Compound, Space group, System, Theory, Remark, Highest phonon wavenumber at q = 0 (without LO–TO splitting) [cm⁻¹]
Sn2Ge4SiC, No. 42, uniaxial strain ε = +1.6% along [001], GFN1-xTB (tight binding), without LO-TO splitting, 502
TaIrAu, Imm2, -, hybrid DFT (HSE06), without LO-TO splitting, 178
Fr2AsCl5, I4mm, -, DFT (r2SCAN), without LO-TO splitting, 365
MgSiPSb, I212121, on the lattice of MgSiPAs, DFT (r2SCAN), without LO-TO splitting, 513
Sr2Ga3Al4Si, No. 115, -, DFT (PBEsol), without LO-TO splitting, 336
InAl3P2Sb2, No. 160, "biaxial ε∥ = +0.5%, (0001) plane", PET-OMat-S (machine-learned potential), without LO-TO splitting, 418
Li2Hg2PSb, No. 160, lattice parameters set to Li2Cd2PSb values, DFT (r2SCAN), without LO-TO splitting, 299
AcCuTeO6, No. 149, +1.2% [11-20]/[0001] shear strain, DFT (PBEsol), without LO-TO splitting, 681